Computed values

Calculations on Ca3Mg3Te2O12 (space group P1) with r²SCAN+rVV10 yield a shear modulus of 80 GPa and a modulus of elasticity of 202 GPa.